First-principles data

Q: What does DD-PBE0 on HSE06 geometries give for a silicon dopant on a hafnium site complexed with a tungsten dopant on a hafnium site (Si_Hf–W_Hf) in ordered Hf0.5Zr0.5O2 [Pc, monoclinic] (polar orthorhombic phase, Hf and Zr in alternate (001) planes, charge +1, spin 1/2, about C1 symmetry, nucleus: Zr with 7 O at 2.05 to 2.26 Å, 3.38 Å from the atom with the most spin) (remark: hardly checked against measurements for such a metal; the isotropic part lacks core polarization)?
A: The axial hyperfine parameter b of ⁹¹Zr (defined by A∥ = a + 2b) is 0.73 MHz.

Q: What does HSE06 give for a lead dopant on a zirconium site (Pb_Zr) in monoclinic ZrO2 [P21/c, monoclinic] (charge +1, spin 1/2, about C1 symmetry, nucleus: Zr with 7 O at 2.08 to 2.23 Å, 2.08 Å from the atom with the most spin) (remark: the isotropic part lacks core polarization)?
A: The axial hyperfine parameter b of ⁹¹Zr (defined by A∥ = a + 2b) is -0.67 MHz.

Q: What does PBEsol on HSE06 geometries give for an aluminum dopant on a silicon site (Al_Si) in ZrSiO4 [I41/amd, tetragonal] (charge +1, spin 1, about C2 symmetry, nucleus: Zr with 8 O at 2.06 to 2.30 Å, 2.22 Å from the atom with the most spin, mean of 2 alike) (remark: a lower, rearranged state exists; not a gapped ground state in this method; the isotropic part lacks core polarization)?
A: The axial hyperfine parameter b of ⁹¹Zr (defined by A∥ = a + 2b) is 0.14 MHz.